Task: estimate the SevenNet-0 (machine-learned potential) result for N2 Ta1 Ti2 V1 (No. 99) (remark: doubtful: the cell and its end members may not have kept one structure).
Answer: energy of mixing from TiVN and TiTaN in the P4/nmm structure 33.31 meV/atom